Simulation summary

According to r²SCAN+rVV10 with HSE06 band edges, a germanium monohydride/tin monosulfide van der Waals heterostructure (remark: this method failed a lab check: barrier for holes) has a valence band offset ΔE_v (positive if lower in the top layer) of 0.052 eV.